DFT results

Crystal & System & Theory & Remark & TS Si···H distance (bond cleavage) [angstrom] & Magnitude of the TS imaginary frequency with the slab atoms held fixed [cm^-1] & net Bader charge of the adsorbate at the transition state [e] & Zero-point energy correction to the forward activation energy [eV] \\
\hline
bond-breaking step SiH4* → SiH3* + H* on chlorine-precovered ruthenium (0001), 6.9 Cl nm⁻² & 1.02 nm² surface supercell & rev-vdW-DF2 & - & 2.13 & 323 & 0.25 & -0.03 \\
the reaction SiHCl3* → SiCl3* + H* on Si-terminated CoSi2(111) precovered with 0.7 iPr-dad per nm² & 1.49 nm² cell, iPr-dad: 1,4-diisopropyl-1,4-diazabutadiene & rev-vdW-DF2 & DFT didn't follow the whole path & 1.56 & 98 & -0.11 & -0.06 \\
the reaction SiHCl3* → SiCl3* + H* on Si-terminated NiSi2(111) precovered with 8.7 Cl per nm² & 1.15 nm² cell & rev-vdW-DF2 & the barrier may be too high, as the path starts above the reactants' lowest state; the surface itself rearranges; the layer rearranges into a higher form than its reference, and a lower one may exist & 2.38 & 929 & -0.42 & -0.11 \\
SiH3N(CH3)2(ads) → SiH2N(CH3)2(ads) + H(ads) on MoSi2(112) (tetragonal, Si termination, F precoverage 14.5 nm⁻²) & 1.24 nm² surface supercell & rev-vdW-DF2 & the layer has a lower arrangement that the search missed; the barrier may be too high, as the path starts above the reactants' lowest state; the surface itself rearranges; the layer rearranges into a higher form than its reference, and a lower one may exist; may include a further rebuilding of the surface & 2.00 & 689 & 0.04 & -0.07 \\
the reaction Si3H8* → SiH3SiH2SiH2* + H* on Si-terminated MnP-type RhSi(011) (axes b < a < c) precovered with 12.6 Si per nm² & 1.58 nm² cell & rev-vdW-DF2 & the search may have missed a lower arrangement of the layer & 1.68 & 218 & -0.22 & -0.07 \\
SiH2CH3* ⟶ SiHCH3* + H* on the Si-terminated ZrSi2(021) surface (c < a < b) & - & rev-vdW-DF2 & - & 2.18 & 626 & -0.44 & -0.10 \\
reaction SiH4* → SiH3* + H* on Si-terminated tetragonal WSi2(112) precovered with 4.8 CH3 per nm² & 1.24 nm² surface supercell & rev-vdW-DF2 & the saddle is mainly another motion than the bond's breaking & 1.55 & 104 & -0.02 & 0.01 \\
SiH2Cl2* dissociating to SiHCl2* + H* on Ni/Si-terminated NiSi(111) at 1.9 Me-amd/nm² & 1.54 nm² cell, Me-amd: N,N'-dimethylacetamidinate & rev-vdW-DF2 & the barrier may be too high, as the path starts above the reactants' lowest state; the layer rearranges into a higher form than its reference, and a lower one may exist; the search may have missed a lower arrangement of the layer; the saddle is mainly another motion than the bond's breaking & 1.52 & 62 & -0.23 & -0.04 \\
dissociation of adsorbed Si2H6 into adsorbed SiH3SiH2 and adsorbed H on Ni-terminated δ-Ni2Si(100), axes ordered b < a < c, at a CH2CHCH2 precoverage of 2.9 nm⁻² & 1.05 nm² surface supercell & rev-vdW-DF2 & the layer rearranges into a higher form than its reference, and a lower one may exist & 2.14 & 394 & -0.11 & -0.04 \\
SiH2I2* dissociation to SiHI2* + H* on the (10-12) face of Si-terminated NbSi2 carrying 7.8 CH3 per nm² & 1.53 nm² surface supercell & rev-vdW-DF2 & the surface itself rearranges; the layer rearranges into a higher form than its reference, and a lower one may exist; may include a further rebuilding of the surface & 1.93 & 208 & -0.76 & -0.11 \\
SiH3N(CH3)2* dissociation to SiH2N(CH3)2* and H* on CH3CH(CH3)O-precovered (4.4 nm⁻²), Si-terminated C54-TiSi2(111) & 1.36 nm² surface supercell & rev-vdW-DF2 & the layer has a lower arrangement that the search missed; the surface itself rearranges; counts from the reactant's rearranged layer; the top may be too high, as its layer is in a higher form than the reactant's; the search may have missed a lower arrangement of the layer & 1.72 & 437 & -0.20 & -0.07 \\
the reaction SiH2I2* → SiHI2* + H* on Si-terminated PtSi(011) (axes b < a < c) precovered with 4.4 PF3 per nm² & 1.58 nm² cell & rev-vdW-DF2 & the layer has a lower arrangement that the search missed; the layer rearranges into a lower form than its reference; the search may have missed a lower arrangement of the layer & 1.71 & 203 & -0.15 & -0.10 \\